First-principles data

Task: estimate the LDA result for β-Si3N4 (0001) (d_slab = 7.2 Å).
Answer: electron affinity 4.17 eV
In experiments on Si3N4 (amorphous), the electron affinity is 2 eV.

Q: What does PBEsol give for LiAlS2 (11-20) (R3m) (d_slab = 5.6 Å)?
A: The electron affinity is 4.18 eV.

Q: What does r2SCAN give for AlBAsSb (11-20) (R3m) (d_slab = 5.8 Å)?
A: The electron affinity is 4.09 eV.

Task: estimate the PBE+D3(BJ) result for a sheet of 14H-CdI2 (P3m1) (1 layer).
Answer: electron affinity 3.85 eV

Q: What does PBEsol give for ZnTe (10-10) (P6_3mc) (d_slab = 8.7 Å)?
A: The electron affinity is 3.88 eV.
Measurements on ZnTe (cubic, F-43m) find an electron affinity of 3.5 eV.

Task: estimate the PBEsol result for the (100) surface of stishovite (SiO2) (P42/mnm) (10.6 Å film).
Answer: electron affinity 4.04 eV
In experiments on SiO2 (amorphous), the electron affinity is 0.9 eV (298 K).

Q: What does PW91 give for a thin (10-10)-oriented layer of AlN (~14 Å thick, outermost Al replaced by In)?
A: The electron affinity is 4.03 eV.

Task: estimate the HSE06 result for chalcostibite CuSbS2 (100) (d_slab = 15.0 Å).
Answer: electron affinity 4.69 eV
In experiments on CuSbS2 (Pnma), the electron affinity is 3.43 eV (XPS).

Task: estimate the r2SCAN result for ordered Sc0.5In0.5N (11-20) (R-3m) (d_slab = 6.5 Å).
Answer: electron affinity 4.17 eV

Task: estimate the PBE result for ordered Ge2.5Si0.5C (11-20) (P3m1) (d_slab = 7.2 Å).
Answer: electron affinity 4.26 eV

Task: estimate the r2SCAN result for a two-dimensional crystal of WSTe (remark: doubtful).
Answer: electron affinity 3.13 eV

Task: estimate the PBE+D3(BJ) result for a sheet of As2Te3 (C2/m) (3 layers).
Answer: electron affinity 4.21 eV

Task: estimate the PBE result for GaAl2PAs2 (100) (I-4m2) (d_slab = 4.0 Å).
Answer: electron affinity 3.66 eV

Q: What does PBEsol give for a two-dimensional crystal of Hf2ZrS4Te2?
A: The electron affinity is 5.12 eV.

Task: estimate the PBEsol result for baddeleyite-type TiO2 (001) (d_slab = 4.9 Å).
Answer: electron affinity 4.69 eV
Experiment gives TiO2 (phase not stated) an electron affinity of 4 eV.

Task: estimate the HSE06 result for a two-dimensional crystal of Pb3GeI8.
Answer: electron affinity 3.60 eV

Q: What does HSE06@PBE give for the (001) surface of monoclinic HfO2 (P21/c) (5.2 Å film)?
A: The electron affinity is 2.25 eV.
Experiment gives HfO2 (phase not stated) an electron affinity of 2.7 eV.

Q: What does r2SCAN+rVV10 give for hexagonal ZnS (11-20) (d_slab = 7.7 Å)?
A: The electron affinity is 3.24 eV.
When ZnS (zincblende, F-43m) is measured, the electron affinity is 3.9 eV.

Q: What does PBE+D3(BJ) give for a two-dimensional crystal of As2S3 (P-1) (1-layer)?
A: The electron affinity is 3.45 eV.

Task: estimate the PBEsol result for a two-dimensional crystal of Bi2Se3 (biaxial strain ε_∥ = +1%).
Answer: electron affinity 5.36 eV

Task: estimate the HSE06@PBE result for a sheet of B4N3P (R-3m) (1 layer) (remark: doubtful).
Answer: electron affinity 2.20 eV

Q: What does PBEsol give for B2 CsI (110) (d_slab = 15.9 Å)?
A: The electron affinity is 1.49 eV.
As measured, CsI (Pm-3m) has an electron affinity of 0.1 eV.

Task: estimate the HSE06@PBE result for the (11-20) surface of Mg3SSeTe (P3m1) (10.6 Å film).
Answer: electron affinity 3.09 eV

Q: What does HSE06@PBE give for ferroelectric LiTaO3 (11-20) (d_slab = 5.1 Å)?
A: The electron affinity is 1.84 eV.